DFT results

hydroxylated α-cristobalite SiO$_2$(101) (single silanols, 4.9 OH/nm²), band of the bend of OH bonded to Si (3 modes per cell) at the reacting site after the step O-H* + Mo(NMe2)4 → O-Mo(NMe2)3* + HNMe2, computational cell 1.6 nm² in area
functional: r2SCAN+rVV10
remark: such values missed their lab check in r2SCAN+rVV10; the product may have lower forms
ω$_{harm}$ (intensity-weighted mean): 1026 cm-1

adsorbate-free Ru(0001), band of the rock of CH3 bonded to Al (2 modes per cell) at the reacting site before the step AlMe2* → AlMe* + Me* (earlier: AlMe3 monomer dissociates at its bond to Me), computational cell 1.0 nm² in area
functional: r2SCAN+rVV10
remark: such values missed their lab check in r2SCAN+rVV10; one Me had left the Al atom beforehand, which the equation doesn't show; other bonds also changed, which the equation doesn't show
ω$_{harm}$ (intensity-weighted mean): 611 cm-1
ω$_{harm}$ (D in place of H): 470 cm-1

(110) surface of silicon covered by hydrogen atoms, band of the Ge-H stretch of GeH bonded to three Si (2 modes per cell) at the reacting site before the step H* + H* → H2(g) (at two top atoms that face each other across a trough (Ge-H and Ge-H)), computational cell 1.3 nm² in area
functional: rev-vdW-DF2
ω$_{harm}$ (intensity-weighted mean): 1975 cm-1

adsorbate-free Mo(110), band of the symmetric Mo-F stretch of F bonded to three Mo (one mode per cell) at the reacting site before the step F* + SiF3* → SiF4 (earlier: SiF4 dissociates at its bond to F), computational cell 1.1 nm² in area
functional: DFT-PBEsol
remark: such values missed their lab check in r2SCAN+rVV10
harmonic wavenumber: 408 cm-1